{"compound": "ordered Hf0.5Zr0.5O2", "space_group": "No. 4", "system": "Rh replacing Zr (Rh_{Zr}), an ordered alloy", "method": "r2SCAN", "Bader charge of the Rh atom in charge state -3 [e]": 0.61, "Bader charge of the Rh atom in charge state -5 [e]": -0.17}